ordered W₀.₅Mo₀.₅SSe (Pm), (001) biaxial strain, ε = -1% | GFN1-xTB (tight binding) | hole effective mass mh* harmonically averaged over directions: 1.056 m_0 | elastic strain energy: 2.233 meV atom⁻¹ | mean in-plane stress σ∥ (positive = tensile): -1.991 GPa
ordered PbZr₀.₅Ti₀.₅O₃ (P4/mmm), at 3 gigapascals | PBEsol | hole effective mass mh* harmonically averaged over directions: 0.421 m_0
NbYBa₂O₆ (P4/mmm) | PBEsol (remark: doubtful) | hole effective mass mh* harmonically averaged over directions: 0.698 m_0
ZrSi₄GeN₈ (I-4) | LDA (remark: doubtful) | hole effective mass mh* harmonically averaged over directions: 2.196 m_0
HfTiO4 (P-4m2), at 9 GPa | PBEsol (remark: doubtful) | hole effective mass mh* harmonically averaged over directions: 1.091 m_0
NbLi₂OF₅ (P3₁) | PBE | hole effective mass mh* harmonically averaged over directions: 3.276 m_0
tetragonal perovskite TiBaO₃ | LDA (remark: doubtful) | hole effective mass mh* harmonically averaged over directions: 1.221 m_0
HfSc₂BaO₆ (R32) | r2SCAN (remark: doubtful) | hole effective mass mh* harmonically averaged over directions: 0.997 m_0